triclinic TlHgInBr₅Cl (P1, triclinic)
functional: LAK
remark: doubtful: it includes the strain energy of another functional's geometry
alloy formation enthalpy from the P312 parent compounds TlHgInCl₆ and TlHgInBr₆: -4.886 meV per atom